{"compound": "ordered Sc0.5Al0.5N", "space_group": "P4/nmm", "system": "at 1.5 GPa", "method": "SOGGA", "minimum optical phonon frequency ω_min at the Γ point (imaginary modes negative) [cm^-1]": 189.5}
{"compound": "TlSiS3", "space_group": "P-31m", "system": "+0.5% biaxial strain in the (0001) plane", "method": "r2SCAN+D3(BJ)", "minimum optical phonon frequency ω_min at the Γ point (imaginary modes negative) [cm^-1]": 28.66}
{"compound": "Zr6NiGa2", "space_group": "P-62m", "method": "r²SCAN", "minimum optical phonon frequency ω_min at the Γ point (imaginary modes negative) [cm^-1]": 108.4}
{"compound": "ordered InP0.5As0.5", "space_group": "Pmn21", "method": "PBEsol", "minimum optical phonon frequency ω_min at the Γ point (imaginary modes negative) [cm^-1]": 48.29, "κ_l,avg (300 K) [W/m-K]": 29.58, "average κ_L at 300 K (isotopically pure) [W/m-K]": 29.66}
{"compound": "YRhIn2", "space_group": "Cmcm", "method": "r²SCAN", "minimum optical phonon frequency ω_min at the Γ point (imaginary modes negative) [cm^-1]": 80.64}
{"compound": "Ag3Co4Si4", "space_group": "I-43m", "method": "PBEsol", "minimum optical phonon frequency ω_min at the Γ point (imaginary modes negative) [cm^-1]": -45.86}
{"compound": "Pd3In", "space_group": "Pm-3m", "method": "AM05", "minimum optical phonon frequency ω_min at the Γ point (imaginary modes negative) [cm^-1]": 128.2}
{"compound": "Nb4Si3GeS4", "space_group": "I-42m", "method": "r2SCAN+D3(BJ)", "minimum optical phonon frequency ω_min at the Γ point (imaginary modes negative) [cm^-1]": 102.8}